Cu8Pd (I4/mmm) / r²SCAN / heat of formation -0.05 eV/atom
ordered In0.4Ga0.6As0.6Sb0.4 (Imm2), (100) slab, d_slab = 6.3 Å / HLE16 / calculated minimum direct band gap 1.327 eV
Ca2IrPtSn4 (Amm2) / SevenNet-l3i5 (machine-learned potential) / K_0 67 GPa
TiTe (P4/nmm), two-dimensional (2D) nanosheet, N = 2 layers / HSE06+D3(BJ) / DOS near E_F (about ±0.2 eV) 0.514 states/eV per atom
TiZnSiO5 (Cc), antimony substituting for silicon (SbSi), substituted fraction x = 1/4 / LDA / total spin magnetic moment of the cell 1 μ_B / largest local spin magnetic moment μ_spin 0.201 μ_B
RhCo3Ni2 (P3m1), (11-20) surface, 6.3 Å film / vdW-DF-C09 / total magnetic moment per atom 1.18 μ_B/atom
AlGa2N2As (Imm2) / MACE-MPA-0 (machine-learned potential) (remark: doubtful: it relaxed to a cell whose proportions differ from the given one's by over 8%; without LO-TO splitting) / top zone-centre optical mode 536 cm-1
CoLaN3 (P-1), (100) slab, d_slab = 16.2 Å / HSE06 / mean nearest-neighbour distance 1.649 Å / slab thickness d between the centres of the outermost atoms 15.30 Å / minimum distance between any two atoms 1.145 Å
Na2NiPbO4 (P2/m), F substituting for O (next to 3 Na, 2 Ni and 1 Pb), 25% F / LDA+U / total spin magnetic moment of the cell 0.999 μ_B / largest local spin magnetic moment μ_spin 0.315 μ_B
Ru7Zr4Si6 (Im-3m), hafnium substituting for zirconium (HfZr), substituted fraction x = 1/8 / r²SCAN+SOC / ΔE_sub 0.08 eV
Ta2HfV2C5 (R3m), neutral hafnium vacancy (Vac_Hf), supercell of 40 atoms / r²SCAN / DOS near E_F (about ±0.4 eV) 0.316 states/eV per atom
In7GaAs5Sb3 (Pm), neutral In vacancy (site 7 of 7), 32-atom cell, from the pure elements / r²SCAN / energy of formation 2.92 eV
Ti3GeC (Cmcm) / r²SCAN / heat of formation -0.89 eV/atom
C15 Cr2Nb, lead substituting for chromium (PbCr), substituted fraction x = 1/16 / PET-OMat-S (machine-learned potential) / ΔE_sub 2.00 eV
LaPtAs (I41md) / TM / DOS near E_F (about ±0.2 eV) 0.504 states/eV per atom
ordered Mg0.5Zn0.5TiPd2 (R-3m), neutral palladium vacancy (VPd) (14-fold site), supercell size: 32 atoms, reference: pure elements / SCAN+rVV10 (remark: doubtful: it includes the strain energy of another functional's geometry) / energy of formation 1.84 eV
SnPbS2 (C2/m), (010) slab, d_slab = 12.3 Å / r²SCAN+SOC (remark: doubtful: the cells may differ in a second way, such as a distortion that only some of them made, so their differences needn't come from the stated change) / electron affinity (EA) 3.74 eV
NbTi3Ge5Si3 (P2), neutral silicon vacancy (VSi) (next to 5 Ge, 1 Nb, 4 Si and 4 Ti), supercell of 36 atoms / WC / DOS near E_F (about ±0.4 eV) 0.423 states/eV per atom
Bi2Sr4O (I4mm), (100) slab, d_slab = 5.0 Å / r²SCAN / electron affinity (EA) 1.73 eV
ordered TiBr0.5Cl1.5I (Pm) / rev-vdW-DF2 (remark: doubtful: the cells may differ in a second way, such as a distortion that only some of them made, so their differences needn't come from the stated change) / calculated energy gap 0.00 eV
Mg9Ca2Sr (R-3m), neutral magnesium vacancy (VMg) (site 3 of 3), supercell of 48 atoms / r²SCAN / mean outward NN displacement Δr around the defect -0.030 Å / maximum host-atom displacement Δr_max 0.102 Å
Ag3SF2 (C2/m), phosphorus substituting for sulfur (PS), substituted fraction x = 1/5 / r²SCAN-L (remark: doubtful: it includes the strain energy of another functional's geometry) / ΔE_sub 0.95 eV
Pb5Se2Te3 (Fmmm), In substituting for Pb (next to 5 Se and 1 Te), 1 in 15 / HSE06 / calculated energy of the lowest unoccupied state relative to the highest occupied state 0.000 eV
WP2 (C2/m), (010) surface, 9.4 Å film / optB88-vdW / work function 5.16 eV